First-principles data

Va_Te^0 in Ca16Si3Sb2Te7 (P1) was studied in r²SCAN+rVV10, where its total magnetic moment difference (cell with one vacancy minus perfect cell) equals 0.00 Bohr magnetons.
Within DFT-r2SCAN, Ba2FeWO8 (I-4) is found to have a maximum magnetic moment on an individual atom of 1.28 Bohr magnetons, a saturation magnetization of 0.00 T and an energetic preference for ferromagnetism over the lowest-lying alternative ordering of -1 meV per magnetic atom.
Within r²SCAN+rVV10, PuB6O12 (R-3) is found to have a computed band gap of 0.89 eV.
K3Gd3O5NH (C2/m) was studied in DFT-r2SCAN (remark: the magnetic order is undecided), where its maximum magnetic moment on an individual atom equals 6.89 Bohr magnetons, its saturation magnetization equals 0.00 T and its energetic preference for ferromagnetism over the lowest-lying alternative ordering equals -4 meV per magnetic atom.